First-principles data

Crystal  Case  Method  Remark  ΔBE(Zr 3d5/2) vs. the substrate peak [eV]  Zr 3d5/2 CLS in the initial-state approximation, relative to the substrate peak [eV]  Final-state component of the Zr 3d5/2 CLS (referenced to the substrate line) [eV]
surface-hydroxylated m-ZrO<sub>2</sub>(-111) (4.5 OH_br/nm²)  surface Zr atom (bonded to 6 O, and to Cl of the adsorbate; 1.7 Å below the adsorbate-free surface's top heavy atom) beside reacted Cl2 (split into Cl (on Zr) and ClHO (with OH from the slab, on Zr)), coverage 0.75 per nm²  r2SCAN ΔSCF on r2SCAN+rVV10 geometries  its lab check passed, but had no case like this; other products may be lower; less sure for a transition metal in a compound  0.05  0.03  0.02